Compound & Space group & Case & Theory & Result \\
\hline
YBO₂S & Cmc2₁ & - & r²SCAN+D3(BJ) & volume per atom 18.2 Å³/atom \\
L21 MnFe₂Si & - & (110) biaxial strain, ε = -0.8% & HSE & mean density of states in a window of roughly ±0.2 eV centred on EF 0.346 states/eV per atom; spin polarization around the Fermi energy -27.35 %; max. atomic spin moment ms 3.807 μB \\